Computed values

Si(110) surface with each topmost Si atom bonded to one H atom, etch step (*Si)(*SiH)2SiH + HF(g) + H2O(g) → (*SiH)2SiHF + *SiH + H2O(g) (HF breaking the Si-Si back bond, with H2O as the proton's relay), 1.25 nm² slab model / RPBE//r2SCAN+rVV10 (remark: not checked against measurements) / total adsorption energy of the two co-adsorbed reactants (negative for exothermic adsorption): -0.27 eV / net energy change from isolated reactants to isolated products: -0.34 eV / energy of reaction for the most favourable site examined, with reactants and products at infinite separation: -0.41 eV / E(adsorbed products) − E(separated reactants): -0.35 eV / E_des of the gaseous product: 0.01 eV
α-cristobalite SiO2(101) with 4.9 single silanols per nm², reaction O-H* + SiMe3(NMe2) + H2O → O-SiMe3* + HNMe2 + H2O (first ligand exchange), 1.63 nm² cell / ωB97M-V//r2SCAN+rVV10 (remark: not checked against measurements) / E_coads of both molecules before reaction, negative = bound: -1.60 eV / E(separated products) − E(separated reactants): -1.01 eV / reaction energy to the adsorbed product state, referenced to the separated reactants, before desorption: -2.02 eV / combined desorption energy of both gas-phase products: 1.01 eV
Si0.5Ge0.5(100)-(2×1) with one H per dimer atom, etch step (*Ge)2(*SiH)GeH + HF(g) + H2O(g) → (*Ge)2(*SiH)GeF + H2(g) + H2O(g) (HF replacing H, with H2O as the proton's relay), A = 1.22 nm² per surface cell / ωB97M-V//r2SCAN+rVV10 with a CCSD(T) cluster correction (remark: not checked against measurements; one random arrangement of the alloy) / total adsorption energy of both molecules before reaction, negative if bound: -0.67 eV / energy of reaction between the separated reactants and the separated products: -0.21 eV / reaction energy to the adsorbed products, referenced to the separated reactants, excluding desorption: -0.73 eV / desorption energy of the two gaseous products together: 0.52 eV
NH2/NH-terminated β-Si3N4(0001) (6.0 NH2/nm², 6.0 NH/nm²), etch step (*N)2(*NH)Si(OH) + HF(g) + H2O(g) → (*N)2SiF(OH)···*NH2 + H2O(g) (HF adding across the Si-N back bond (to *NH), with H2O as the proton's relay), 1.50 nm² slab model / r2SCAN+rVV10 (remark: not checked against measurements) / total adsorption energy of the two co-adsorbed reactants (negative for exothermic adsorption): -1.33 eV / net energy change from isolated reactants to isolated products: 0.60 eV / energy of reaction for the most favourable site examined, with reactants and products at infinite separation: 0.33 eV / E(adsorbed products) − E(separated reactants): -0.14 eV